First-principles data

SrPdSnSi2 in I4mm by DFT-r2SCAN -> density of states at the Fermi level with spin-orbit coupling 0.34 per eV per atom
La6IrPd5 in Immm by DFT-r2SCAN -> density of states at the Fermi level with spin-orbit coupling 0.69 per eV per atom
Ba3Au2Al9 in Immm by DFT-r2SCAN -> density of states at the Fermi level with spin-orbit coupling 0.26 per eV per atom
HgScTc2O8 in P-3m1 by r2SCAN+rVV10 -> density of states at the Fermi level with spin-orbit coupling 0.40 per eV per atom
MgMnSb in Pnma by DFT-r2SCAN -> density of states at the Fermi level with spin-orbit coupling 0.46 per eV per atom
SrIrGa4 in Pmma by DFT-r2SCAN -> density of states at the Fermi level with spin-orbit coupling 0.26 per eV per atom
La2Ir3InGa4 in P-4m2 by DFT-r2SCAN -> density of states at the Fermi level with spin-orbit coupling 0.68 per eV per atom
SrPdZnSn2 in P4/nmm by DFT-r2SCAN -> density of states at the Fermi level with spin-orbit coupling 0.36 per eV per atom
CaPu2I6 in C2/m by r2SCAN+rVV10 -> density of states at the Fermi level with spin-orbit coupling 0.56 per eV per atom
Sc6Pd5Bi in Immm by DFT-r2SCAN -> density of states at the Fermi level with spin-orbit coupling 0.52 per eV per atom
Ca2IrCu in Amm2 by DFT-r2SCAN -> density of states at the Fermi level with spin-orbit coupling 0.36 per eV per atom, binding energy per atom relative to free atoms (SOC included) 3.84 eV per atom
Zr2SnSiTe2 in P-4m2 by DFT-r2SCAN -> density of states at the Fermi level with spin-orbit coupling 0.15 per eV per atom